Computed values

W2NbTe2Se4 (P3m1)
functional: r2SCAN+rVV10
DOS at the Fermi level (SOC included): 0.22 per eV per atom

ZrAt2Cl (Cmcm)
functional: r2SCAN+rVV10
DOS at the Fermi level (SOC included): 0.26 per eV per atom

IrMn3Ti4 (Pmmm)
functional: r²SCAN
DOS at the Fermi level (SOC included): 0.59 per eV per atom
cohesive energy with SOC: 4.73 eV atom⁻¹

Pt2PdMg3La3 (P-62m)
functional: r²SCAN
DOS at the Fermi level (SOC included): 0.76 per eV per atom

Al2Hf (Fd-3m)
functional: r²SCAN
DOS at the Fermi level (SOC included): 0.24 per eV per atom
cohesive energy with SOC: 4.91 eV atom⁻¹

Ir2TaZr (Pmma)
functional: r²SCAN
DOS at the Fermi level (SOC included): 0.62 per eV per atom
cohesive energy with SOC: 7.21 eV atom⁻¹

ZnAu2Ag6 (C2/m)
functional: r²SCAN
DOS at the Fermi level (SOC included): 0.26 per eV per atom

GaAuAg2 (Pnma)
functional: r²SCAN
DOS at the Fermi level (SOC included): 0.23 per eV per atom

SnCo3La3 (P63/m)
functional: r²SCAN
DOS at the Fermi level (SOC included): 0.73 per eV per atom

Cu20Cs3Te13 (Fm-3)
functional: r²SCAN
DOS at the Fermi level (SOC included): 0.21 per eV per atom

ZnIrRhGe (F-43m)
functional: r²SCAN
DOS at the Fermi level (SOC included): 0.46 per eV per atom

HfCuSi (I4/mmm)
functional: r²SCAN
DOS at the Fermi level (SOC included): 0.28 per eV per atom
cohesive energy with SOC: 5.49 eV atom⁻¹